Calculated properties

## amorphous InGaZnO4 with a low mass density of 5.24 g cm⁻³, Zn atom (bonded to 3 O and 1 H; to 4 O without the defect; 1.71 Å from the defect) at an O vacancy holding two H (charge 0; as two H on metals; the missing O was bonded to 2 Ga and 1 Zn; nearest metals Zn at 1.7 Å, Ga at 2.0 Å, Ga at 2.7 Å, Zn at 2.8 Å and Zn at 3.5 Å)
HSE06 on r²SCAN geometries results
remark: such values missed their lab check; a learned potential made the glass; includes a lasting rearrangement of the glass; the sign means little, as η is near 1
⁶⁷Zn NMR quadrupolar coupling parameter C_Q: -13.6 MHz